Computed values

[DFT (r2SCAN)] Rb2ZnAsH (No. 11), Ga replacing Zn, 1/6 substitution: net spin magnetisation per cell = 1 Bohr magnetons, highest spin magnetic moment among all atomic sites = 0.045 Bohr magnetons
[optB88-vdW] HfZr2TaN4 (No. 156), neutral Ta vacancy, 32-atom simulation cell: near-Fermi-level density of states (DOS, window half-width ≈ 0.4 eV) = 0.315 states/eV per atom
[optB88-vdW] FeIr3Ga2(101) surface (No. 123), 5.7 Å slab: net spin moment = 0.62 μB per atom
[r2SCAN+rVV10] CrMnSe4 (No. 10), two-dimensional (2D) nanosheet, 1-layer-thick film: vacuum work function = 5.86 eV
[DFT (r2SCAN)] V5B6 (No. 65), Fe replacing vanadium (site 2 of 3), 1/20 substitution: substitution energy E_sub = 1.76 eV
[MS-PBEl] Ta3MoN4 (No. 10), As replacing N (next to 1 Mo and 5 Ta), 1/16 substitution: near-Fermi-level density of states (DOS, window half-width ≈ 0.4 eV) = 0.331 states/eV per atom
[DFT-PBEsol] Y3PtIn5 (No. 157), Zn replacing In (9-fold site), 1/15 substitution: near-Fermi-level density of states (DOS, window half-width ≈ 0.4 eV) = 0.351 states/eV per atom
[GFN1-xTB (tight binding)] GeSi3C3Sn (P3m1), neutral H interstitial, 48-atom cell (remark: doubtful: the cells may differ in a second way, such as a distortion that only some of them made, so their differences needn't come from the stated change): near-Fermi-level density of states (DOS, window half-width ≈ 0.4 eV) = 0.120 states/eV per atom